Computed values

compound & symmetry & case & functional & remark & isotropic ¹⁷⁷Hf hyperfine coupling a [MHz] & axial ¹⁷⁷Hf hyperfine coupling b (A∥ = a + 2b) [MHz] \\
\hline
cubic Y2O3 & Ia-3 & Ge on Y's site next to Hf on Y's site, charge -1, spin 1/2, on the Y site with 6 O at a mean 2.28 Å and the Y site with 6 O at a mean 2.28 Å, about C1 symmetry, nucleus: Hf with 6 O at 1.97 to 2.22 Å, part of the defect, 3.86 Å from the atom with the most spin & r2SCAN on HSE06 geometries & the isotropic part lacks core polarization & -0.71 & 0.07 \\
monoclinic hafnium(IV) oxide & P2_1/c, monoclinic & complex formed by fluorine on the oxygen site and lanthanum on the hafnium site (FO–LaHf), charge +1, spin 1/2, on the O site with 3 Hf at a mean 2.08 Å, about C1 symmetry, nucleus: Hf with 7 O at 2.03 to 2.23 Å, 3.11 Å from the atom with the most spin & PBEsol on HSE06 geometries & the isotropic part lacks core polarization & -6.84 & -0.26 \\
hafnium zirconate & Pc, monoclinic & tantalum on the hafnium site (TaHf), polar orthorhombic phase, Hf and Zr in alternate (001) planes, charge -1, spin 1, about C1 symmetry, nucleus: Hf with 7 O at 2.05 to 2.22 Å, 3.48 Å from the atom with the most spin & HSE & hardly checked against measurements for such a metal; the isotropic part lacks core polarization & 9.09 & -0.27 \\
hafnon (hafnium(IV) silicate) & - & complex formed by phosphorus on the silicon site and titanium on the hafnium site (PSi–TiHf), charge -1, spin 1, about Cs symmetry, nucleus: Hf with 8 O at 2.12 to 2.31 Å, 3.6 Å from the atom with the most spin & r2SCAN on HSE06 geometries & hardly checked against measurements for such a metal; the isotropic part lacks core polarization & 1.48 & 0.11 \\
wurtzite aluminium nitride & P6_3mc, hexagonal & complex formed by hafnium on the aluminum site and zirconium on the aluminum site (HfAl–ZrAl), charge +1, spin 1/2, about C1 symmetry, nucleus: Hf with 4 N at 2.03 to 2.08 Å, part of the defect, 3.05 Å from the atom with the most spin & r2SCAN on HSE06 geometries & hardly checked against measurements for such a metal; the isotropic part lacks core polarization & 43.3 & 23.3 \\
monoclinic ZrO2 & P21/c & Ga on Zr's site next to Hf on Zr's site, charge 0, spin 1/2, about C1 symmetry, nucleus: Hf with 7 O at 2.04 to 2.27 Å, part of the defect, 5.76 Å from the atom with the most spin & r2SCAN on HSE06 geometries & a lower, rearranged state exists; the isotropic part lacks core polarization & -0.15 & 0.01 \\